According to MACE-MPA-0+D3(BJ) (machine-learned potential), Cs2Sr2STe2 [C2/m] has a frequency of the lowest Γ-point optical mode (negative values denote imaginary frequencies) of 30.43 cm⁻¹.
According to PET-OMat-S (machine-learned potential), Y2PdAu3Ga4 [P-4m2] has a heat of formation of -0.7 eV per atom.
According to MACE-MPA-0 (machine-learned potential), HfGeO4 (hafnium germanate) [Cmmm] has a bulk modulus of 195 GPa. Experimentally, HfGeO4 (I41/a) has a bulk modulus of 242 GPa.
At the r²SCAN level, Mn2GeSe4 [I-42m] (remark: doubtful: it relaxed to a cell whose proportions differ from the given one's by over 8%) shows a bulk modulus of 31 GPa.